HSE06 run on SnGeO₄ [I4̄] finished: formation energy from the elements = -1.56 eV/atom